compound & symmetry & system & functional & result \\
\hline
Ba2AuN & R-3m, No. 166 & - & DFT-PBEsol & heat of formation -0.56 eV/atom \\
Co-Ga compound Co$_{5}$Ga$_{6}$ & Immm & (001)-oriented surface, thickness t = 6.0 Å & DFT-PBEsol & surface energy per unit area 1.66 J/m^2 \\